First-principles data

formula	system	theory	remark	result
reaction Ru(CH2CHCH2)2(cod)* → Ru(CH2CHCH2)(CH2CCH2)(cod)* + H* on Ru(0001) precovered with 7.5 O per nm²	1.59 nm² cell, cod: 1,5-cyclooctadiene	optB88-vdW//rev-vdW-DF2	the same calculation in rev-vdW-DF2 missed its lab check on clean surfaces' barriers; any barrier to entering the layer is left out	ETS relative to the gas-phase reactant -0.54 eV
reaction Rh(C2H4)2(acac)* → Rh(CH3C(O)CHC(CH2)O)(C2H4)2* + H* on Rh(111) precovered with 5.7 NH per nm²	1.57 nm² cell, acac: acetylacetonate	rev-vdW-DF2	this method missed its lab check on clean surfaces' barriers; the barrier may be far too high, as the path may not begin at the reactant's lowest pose; any barrier to entering the layer is left out	ETS relative to the gas-phase reactant 0.01 eV
reaction AlH3(N(CH3)3)* → AlH3* + N(CH3)3* on Ir(111) precovered with 3.1 acac per nm²	1.61 nm² cell, acac: acetylacetonate	RPBE//rev-vdW-DF2	the layer has a lower arrangement that the search missed; the barrier may be far too high, as the path may not begin at the reactant's lowest pose; the layer rearranges into a higher form than its reference, and a lower one may exist; the search may have missed a lower arrangement of the layer; any barrier to entering the layer is left out; only an estimate, as no saddle converged	ETS relative to the gas-phase reactant -0.72 eV
splitting of surface-bound SiCl4 into adsorbed SiCl3 and one chlorine adatom on the silicon-terminated (10-12) face of TaSi2 precovered with 15.7 fluorine atoms per square nanometer	periodic surface cell of 1.53 square nanometres	optB88-vdW//rev-vdW-DF2	the same calculation in rev-vdW-DF2 missed its lab check on clean surfaces' barriers; the layer has a lower arrangement that the search missed; the barrier may be far too high, as the path may not begin at the reactant's lowest pose; the surface itself rearranges; counts from the reactant's rearranged layer; the top may be too high, as its layer is in a higher form than the reactant's; the search may have missed a lower arrangement of the layer; may include a further rebuilding of the surface	ETS relative to the gas-phase reactant 1.55 eV
Al(CH3)2Cl* → Al(CH3)Cl* + CH3* on F-precovered, Al-terminated Al3Ta(110) (15.1 F/nm²)	periodic surface cell of 1.4 square nanometres	optB88-vdW//rev-vdW-DF2	the same calculation in rev-vdW-DF2 missed its lab check on clean surfaces' barriers; the layer has a lower arrangement that the search missed; the saddle has no imaginary mode on a rigid slab; the surface itself rearranges; counts from the reactant's rearranged layer; the search may have missed a lower arrangement of the layer; may include a further rebuilding of the surface; any barrier to entering the layer is left out	ETS relative to the gas-phase reactant -0.01 eV
dissociation of adsorbed HCl into adsorbed Cl and H on the Si-terminated (112) surface of tetragonal WSi2 at an initial fluorine coverage of 12.1 atoms/nm²	periodic surface cell of 1.24 square nanometres	rev-vdW-DF2	this method missed its lab check on clean surfaces' barriers; the layer has a lower arrangement that the search missed; the surface itself rearranges; the layer rearranges into a higher form than its reference, and a lower one may exist; the search may have missed a lower arrangement of the layer; may include a further rebuilding of the surface; the saddle is mainly another motion than the bond's breaking	ETS relative to the gas-phase reactant 0.64 eV; transition-state energy relative to that on the clean surface, both referenced to the gas phase 0.70 eV
N2H4* → 2 NH2* step on Mo(110) bearing an adlayer of 3.6 PF3/nm²	periodic surface cell of 1.12 square nanometres	optB88-vdW//rev-vdW-DF2	the same calculation in rev-vdW-DF2 missed its lab check on clean surfaces' barriers; any barrier to entering the layer is left out	ETS relative to the gas-phase reactant -2.03 eV
splitting of surface-bound CoH(PF3)4 into adsorbed Co(PF3)4 and one hydrogen adatom on the silicon-terminated (111) face of CoSi2 precovered with 6.1 cobalt atoms per square nanometer	periodic surface cell of 1.49 square nanometres	RPBE//rev-vdW-DF2	the barrier may be far too high, as the path may not begin at the reactant's lowest pose; the program warned about an electronic state; only an estimate, as no saddle converged	ETS relative to the gas-phase reactant 1.61 eV
the reaction Ni(CH2CHCH2)(Cp)* → Ni(Cp)* + CH2CHCH2* on Al/Ni-terminated NiAl(110) precovered with 22.4 Ni per nm²	0.94 nm² cell	rev-vdW-DF2	this method missed its lab check on clean surfaces' barriers; the surface itself rearranges; the layer rearranges into a higher form than its reference, and a lower one may exist; only an estimate, as no saddle converged	ETS relative to the gas-phase reactant -2.97 eV
H loss from SiH3CH3* to form SiH2CH3* and H* on the Si-terminated (111) facet of C54-type TiSi2 already bearing 8.8 Br adatoms per nm²	periodic surface cell of 1.36 square nanometres	r2SCAN+rVV10//rev-vdW-DF2	the same calculation in rev-vdW-DF2 missed its lab check on clean surfaces' barriers; the layer has a lower arrangement that the search missed; the surface itself rearranges; the search may have missed a lower arrangement of the layer; may include a further rebuilding of the surface; the layer is metastable	ETS relative to the gas-phase reactant 0.79 eV
the reaction SiH3N(C(CH3)(NCH(CH3)2))(CH(CH3)2)* → SiH2N(C(CH3)(NCH(CH3)2))(CH(CH3)2)* + H* on Ni/Si-terminated NiSi(010) (axes b < a < c)	-	rev-vdW-DF2	this method missed its lab check	ETS relative to the gas-phase reactant -2.26 eV
dissociation of adsorbed Cu(hfac)(cod) into adsorbed Cu(cyclo[CH2CH2CHCHCH2CHCHCH])(hfac) and adsorbed H on Al-terminated θ-CuAl2(001) carrying 3.8 preadsorbed CH3 per nm²	1.83 nm² cell, cod: 1,5-cyclooctadiene, hfac: hexafluoroacetylacetonate	rev-vdW-DF2	this method missed its lab check on clean surfaces' barriers; the surface itself rearranges; the search may have missed a lower arrangement of the layer	ETS relative to the gas-phase reactant -1.54 eV